Compound  Space group  Method  Result
Sr9Pb3N2  #164  r2SCAN  average Bader charge of Sr 1.26 e; average Bader charge of Pb -2.31 e; average Bader charge of N -2.01 e
Li2GdIO6  #148  r2SCAN  bulk modulus K 112 GPa
Sr2BiFeO6  #14  r2SCAN+U  absolute local spin moment on Fe including SOC 3.95 Bohr magnetons
TaNi3Se4  #215  r2SCAN  E_form -0.50 eV per atom